Stillinger-Weber (force field) predicts that ordered Cd0.5Zn0.5S0.5Se0.5 in P3m1 has a lowest optical phonon at the zone centre (negative if imaginary) of 93.68 cm⁻¹.
PBE gives HfNbC2 in P4/mmm (-0.8% biaxial strain in the (100) plane) a lowest optical phonon at the zone centre (negative if imaginary) of 188.2 cm⁻¹.
MACE-MPA-0 (machine-learned potential) gives Ge3NbO8 in P-4m2 a lowest optical phonon at the zone centre (negative if imaginary) of -55.73 cm⁻¹.
PBE predicts that BaPI in Cc has a lowest optical phonon at the zone centre (negative if imaginary) of 33.44 cm⁻¹.
SevenNet-0+D3(BJ) (machine-learned potential) predicts that Sc3AlN4 in P-43m has a lowest optical phonon at the zone centre (negative if imaginary) of 212.5 cm⁻¹.
optB88-vdW predicts that osbornite (TiN) (+0.75% biaxial strain in the (001) plane) has a lowest optical phonon at the zone centre (negative if imaginary) of 483.8 cm⁻¹.
PBEsol gives ordered Mg0.25Cd0.75S0.5Se0.5 in P3m1 (on the lattice of MgZn3S2Se2) a lowest optical phonon at the zone centre (negative if imaginary) of -29.95 cm⁻¹.
PET-MAD-S 1.6 (machine-learned potential) gives NaMoN3 in Pm-3m a lowest optical phonon at the zone centre (negative if imaginary) of -331.8 cm⁻¹.